Simulation summary

* TaCrGaC [P-3m1]: r2SCAN meta-GGA ρλ figure of merit along the worst transport axis 140 ×10⁻¹⁶ Ω m²
* Tl2GeAs2Te6 [P-3]: r2SCAN+rVV10 ρλ figure of merit along the worst transport axis 720 ×10⁻¹⁶ Ω m²
* SnRh2La4 [Cc]: r2SCAN meta-GGA ρλ figure of merit along the worst transport axis 78.8 ×10⁻¹⁶ Ω m²
* TaWMo [I4mm]: r2SCAN meta-GGA ρλ figure of merit along the worst transport axis 12.6 ×10⁻¹⁶ Ω m²
* GaPt2Ca2Ge3 [Cm]: r2SCAN meta-GGA ρλ figure of merit along the worst transport axis 19.6 ×10⁻¹⁶ Ω m²
* AlNiGe [P4/nmm]: r2SCAN meta-GGA ρλ figure of merit along the worst transport axis 19.4 ×10⁻¹⁶ Ω m²
* Ga5Ir6Fe [Immm]: r2SCAN meta-GGA ρλ figure of merit along the worst transport axis 28.8 ×10⁻¹⁶ Ω m², current spin polarization 76 %
* SnRh2Sc6 [Immm]: r2SCAN meta-GGA ρλ figure of merit along the worst transport axis 42.9 ×10⁻¹⁶ Ω m²
* Ti2TaFe3 [P4/mmm]: r2SCAN meta-GGA ρλ figure of merit along the worst transport axis 51.8 ×10⁻¹⁶ Ω m²
* Zn2AuSrGe [I4mm]: r2SCAN meta-GGA ρλ figure of merit along the worst transport axis 17.0 ×10⁻¹⁶ Ω m²
* Zr3Y [Pmmn]: r2SCAN meta-GGA ρλ figure of merit along the worst transport axis 29.6 ×10⁻¹⁶ Ω m²
* SrAg2In2 [C2/m]: r2SCAN meta-GGA ρλ figure of merit along the worst transport axis 19.5 ×10⁻¹⁶ Ω m²